Formula & Symmetry & experimental value & Method & Calculated band gap E$_{g}$ [eV] \\
\hline
silicon carbide & P3m1 & SiC (6H): band gap 3.0 eV (approximate value) & DFT-HSE06 & 1.53 \\
GaAl2NAs2 & I-4m2 & - & DFT-PBEsol & 0.00 \\
KNa3H4 & Pm-3m & - & HSE06@PBE & 3.98 \\
B$_{2}$AsSb & R3m & - & HSE06@PBE & 1.24 \\